Computed values

rhombohedral LaAlO₃
functional: GW (G₀W₀@PBEsol)
computed band gap: 5.72 eV
experiment: band gap 5.6 eV (perovskite)

In₂AlAs₃ (I4̄m2, #119)
functional: RPBE
computed band gap: 0.21 eV